optB86b-vdW run on Nb5TaC3Te6 in Cm finished: density of states within about 0.4 eV of the Fermi level = 0.347 states/eV per atom
r2SCAN run on CuRhTi6 in Pmmm finished: density = 5.961 g/cm³, mean distance to the nearest neighbour = 2.709 Å